Calculated properties

With PBEsol on r2SCAN+rVV10 geometries, we obtain for a (110) superlattice of perovskite SrZrO3 and BaZrO3 (1 and 1 cation planes in turn, stress-free, space group P42/nmc, pseudocubic axes a ≤ b) (remark: not checked against measurements) an average BEC of Zr along a of 6.03 e, a site-averaged b-axis Born effective charge of zirconium of 6.03 e, a mean Born effective charge Z*cc of Zr of 6.02 e, an average BEC of O along a of -2.89 e, a site-averaged b-axis Born effective charge of oxygen of -2.89 e and a mean Born effective charge Z*cc of O of -2.90 e.
Calculations on Ba/Zr co-doped SrTiO3 perovskite (6 Ba replacing Sr and 6 Zr replacing Ti per 8 f.u.) (one fully relaxed SQS supercell, Cm symmetry, apc ≤ bpc ≤ cpc) with PBEsol on r2SCAN+rVV10 geometries (remark: not checked against measurements) yield an average BEC of Zr along a of 6.26 e, a site-averaged b-axis Born effective charge of zirconium of 6.26 e, a mean Born effective charge Z*cc of Zr of 6.08 e, an average BEC of Ti along a of 6.12 e, a site-averaged b-axis Born effective charge of titanium of 6.12 e and a mean Born effective charge Z*cc of Ti of 5.11 e.